DFT results

| formula | symmetry | theory | remark | result |
|---|---|---|---|---|
| ErScO3 | Pnma | HSE06 | 4f levels left out | calculated minimum vertical gap between the valence and conduction bands 6.46 eV |
| SiAsTe3 | R-3 | HSE06 | - | calculated minimum vertical gap between the valence and conduction bands 1.15 eV |
| BaNiO2 | Cmcm | r²SCAN+U | - | calculated minimum vertical gap between the valence and conduction bands 1.71 eV |
| β-potassium ditelluride | - | HSE06 | - | calculated minimum vertical gap between the valence and conduction bands 1.45 eV |
| RbCuMnSe2 | I-4m2 | HSE06 | - | calculated minimum vertical gap between the valence and conduction bands 2.63 eV |
| BaMg2O3 | C2/m | HSE06 | - | calculated minimum vertical gap between the valence and conduction bands 4.41 eV; bandgap calculated with spin–orbit coupling (SOC) 4.25 eV |
| calcite-type aluminum orthoborate | - | HSE06 | - | calculated minimum vertical gap between the valence and conduction bands 8.07 eV |
| BiTiRuO6 | P312 | r²SCAN | - | calculated minimum vertical gap between the valence and conduction bands 0.73 eV; bandgap calculated with spin–orbit coupling (SOC) 0.53 eV |